Calculated properties

DFT-LDA gives PbSe2Sn [#166] a mean atomic volume of 27.2 Å³/atom.

DFT (PBEsol) gives Na3As-type Li3P (+0.5% biaxial strain in the (11-20) plane) a directional harmonic mean hole mass ⟨1/mh*⟩⁻¹ of 0.644 mₑ, a G_VRH of 34.70 GPa, a modulus of elasticity (Hill average) of 80.57 GPa, an E_strain of 0.235 meV per atom and an avg. in-plane stress (+ = tension) of 0.516 GPa.